Simulation summary

bare Cu(100), ordered monolayer of the thiol C12H23F3S (R-SH → RS* + ½ H2, R = 12,12,12-trifluorododecyl), 3.94 molecules per nm², 1 per cell | BEEF-vdW on rev-vdW-DF2 geometries (remark: not checked against measurements; without the metal adatoms that real thiolates bind) | ΔE<sub>rxn</sub> per molecule (vs uncoated surface + gas, negative if favourable) -1.92 eV